Task: estimate the r²SCAN result for diffusion of the interstitial N along the Σ5 (310)[001] symmetric tilt grain boundary in θ-CuAl2 (remark: not checked against measurements).
Answer: segregation energy relative to the same defect in bulk CuAl2 (negative = favourable) -0.16 eV